When an O atom (bonded to 1 In, 1 Ga and 1 Zn; 3.89 Å from the defect) at interstitial H (charge -1; as a hydroxyl; nearest metals Zn at 2.4 Å, Zn at 2.5 Å, Zn at 2.6 Å, In at 3.3 Å and Ga at 3.4 Å) in InGaZnO4 (amorphous, low density, 5.53 g/cm³) is calculated with HSE06 on r2SCAN geometries (remark: such values missed their lab check; a learned potential made the glass; it may ionize in a larger cell; metals trap two of the electrons, and in HSE06 such forms are almost never as stable as charge +1; includes a lasting rearrangement of the glass; the sign means little, as η is near 1), the nuclear quadrupole coupling constant C_Q of ¹⁷O is -5.40 MHz.